First-principles data

According to DFT (PBEsol), Ti2NiAg (#225) (remark: without LO-TO splitting) has a highest phonon wavenumber at q = 0 (without LO–TO splitting) of 228 cm⁻¹.

According to DFT (PBEsol), Cu2HgGeSSe3 (#8) has a formation enthalpy of -0.26 eV atom⁻¹.

According to OFR2, NiPt2Co (#123) has a magnetic moment per atom of 0.88 μB/atom.

At the hybrid DFT (HSE06) level, LiCa2AgBr6 (#146) shows a volume of 29.3 Å³/atom.